WC run on LuLiSn₂ (space group P4/nmm, no. 129), lattice fixed to that of LuZnSn₂ finished: density of states within about 0.2 eV of the Fermi energy = 0.490 states/eV per atom